{"compound": "LaFeGe", "space_group": "No. 189", "system": "on the lattice of ScFeGe", "method": "PBEsol", "net moment [μB per atom]": 0.34}
{"compound": "CrSb", "space_group": "No. 194", "system": "at 7.5 GPa", "method": "PBEsol", "net moment [μB per atom]": 1.20}